Simulation summary

thallium mercury cadmium telluride (Tl₂HgCd₃Te₅) in Cm / r2SCAN+rVV10 / Young's modulus 29 GPa
chromium germanium carbide MAX phase / r2SCAN / Young's modulus 192 GPa; vs experimental value: Young's modulus 208 GPa (211 MAX phase)